Computed values

Crystal	Space group	Functional	Calculated VBM–CBM gap [eV]
orthorhombic NbRuK2O6	Imma, orthorhombic	r²SCAN	1.04